## TmH3 (P63/mmc), Sr substituting for Tm, 1 in 6
r²SCAN results
spin polarisation near the Fermi level: -29.91 %
net spin magnetisation per cell: 9.213 Bohr magnetons
largest on-site spin moment: 1.835 Bohr magnetons

## aluminum tin telluride (Al2SnTe) (I-42d)
r²SCAN results
GH: 26.44 GPa
Young's modulus (Voigt–Reuss–Hill average): 66.77 GPa
second-order elastic constant C11: 70.52 GPa
second-order elastic constant C12: 36.23 GPa
second-order elastic constant C13: 33.85 GPa
second-order elastic constant C33: 72.78 GPa

## potassium ruthenium fluoride (K2RuF6) (P-3m1), neutral vacant K site, calculated in a cell of 27 atoms
r²SCAN results
spin polarisation near the Fermi level: -99.99 %
net spin magnetisation per cell: 7 Bohr magnetons
largest on-site spin moment: 1.489 Bohr magnetons

## tin germanide (SnGe11) (Pmm2), neutral Sn on the Ge site (site 5 of 7), calculated in a cell of 24 atoms
PBEsol results
density of states N(E) averaged over approximately EF ± 0.4 eV: 0.055 states/eV per atom

## 5H-CaAlSi
r²SCAN results
a-axis length: 4.193 Å
cell length c: 21.88 Å

## La-Pt-Ga compound LaPt4Ga6 (P-6m2), substitutional Au impurity at the Pt site (8-fold site), 1 out of 12
r²SCAN results
substitution energy E_sub: 1.00 eV

## Ir (P63/mmc), (0001) slab, 4.4 Å thick film
r2SCAN+SOC results
surface energy per unit area: 2.41 J m⁻²

## Sc-Pd compound Sc3Pd2 (P4/mbm), (100) slab, 7.3 Å thick film
BLYP results
remark: doubtful: it includes the strain energy of another functional's geometry
surface energy per unit area: 1.26 J m⁻²